| Compound | Space group | System | Functional | Result | measured |
|---|---|---|---|---|---|
| Ca2MgAuN (calcium magnesium gold nitride) | P4/mmm, #123 | using the Ca2MgZnN cell parameters | SOGGA | stiffness matrix element C33 123.5 GPa; stiffness matrix element C44 33.30 GPa; ν (Hill average) 0.255; speed of sound (longitudinal, polycrystalline) 4.490 km s⁻¹; shear sound speed (polycrystalline) 2.577 km s⁻¹; Debye temperature derived from elastic moduli 314.2 K | - |
| ilmenite-type LiNbO3 | R-3 | - | DFT-PBEsol | stiffness matrix element C33 125.4 GPa; stiffness matrix element C44 21.67 GPa; ν (Hill average) 0.304; speed of sound (longitudinal, polycrystalline) 5.643 km s⁻¹; shear sound speed (polycrystalline) 2.993 km s⁻¹; Debye temperature derived from elastic moduli 447.5 K | LiNbO3 (R3c): longitudinal speed of sound = 7340 m/s (single crystal, along transducer thickness), transverse speed of sound = 3.57 km/s, Debye temperature = 503 K (diffraction, niobium-rich crystal, X-ray Debye-Waller factor); LiNbO3 (trigonal, R3c): Poisson's ratio = 0.261 (single crystal, 298 K, Hill average of single-crystal constants, adiabatic, ultrasonic pulse) |
| CdMg5SSe5 | P3m1 | - | DFT-PBEsol | stiffness matrix element C33 73.29 GPa; stiffness matrix element C44 13.59 GPa; ν (Hill average) 0.365; speed of sound (longitudinal, polycrystalline) 4.448 km s⁻¹; shear sound speed (polycrystalline) 2.052 km s⁻¹; Debye temperature derived from elastic moduli 232.8 K | - |
| Ca-Nb-In compound CaNb2In4 | I4/mmm, #139 | - | HISS | stiffness matrix element C33 216.7 GPa; stiffness matrix element C44 60.41 GPa; ν (Hill average) 0.243; speed of sound (longitudinal, polycrystalline) 4.923 km s⁻¹; shear sound speed (polycrystalline) 2.869 km s⁻¹; Debye temperature derived from elastic moduli 338.1 K | - |
| TiHfTaSe6 | P3m1 | - | rVV10 | stiffness matrix element C33 48.57 GPa; stiffness matrix element C44 13.24 GPa; ν (Hill average) 0.238 | - |
| YAuSi (yttrium gold silicide) | P6_3/mmc, #194 | - | DFT-PBEsol | stiffness matrix element C33 112.7 GPa; stiffness matrix element C44 53.58 GPa; ν (Hill average) 0.283; speed of sound (longitudinal, polycrystalline) 4.586 km s⁻¹; shear sound speed (polycrystalline) 2.521 km s⁻¹; Debye temperature derived from elastic moduli 307.9 K | - |
| YFe2C2 (yttrium iron carbide) | I4/mmm, #139 | - | DFT-PBEsol | stiffness matrix element C33 243.8 GPa; stiffness matrix element C44 76.42 GPa; ν (Hill average) 0.257; speed of sound (longitudinal, polycrystalline) 6.801 km s⁻¹; shear sound speed (polycrystalline) 3.891 km s⁻¹; Debye temperature derived from elastic moduli 579.4 K | - |
| Nb-Ir-Al compound NbIr2Al5 | I4/mmm, #139 | - | DFT-PBEsol | stiffness matrix element C33 252.4 GPa; stiffness matrix element C44 103.4 GPa; ν (Hill average) 0.240; speed of sound (longitudinal, polycrystalline) 5.957 km s⁻¹; shear sound speed (polycrystalline) 3.484 km s⁻¹; Debye temperature derived from elastic moduli 468.4 K | - |